First-principles data

hybrid DFT (HSE06) gives chalcopyrite zinc germanium diphosphide (I-42d) a calculated direct band gap of 2.093 eV. When it is measured, the smallest direct gap is 2.37 eV (chalcopyrite, 300 K, A transition, pseudodirect material).